Calculated properties

r2SCAN+U shifted to the HSE06 gap gives MnCaCs2F6 (Fm-3m) a photon energy at which the direct absorption coefficient reaches 10 μm⁻¹ of 9.22 eV, an optical absorption coefficient for vertical transitions at a wavelength of 589 nm of 0.00 per μm and an ideal solar cell efficiency for a 0.5 μm thick absorber with direct absorption only of 0.0 %.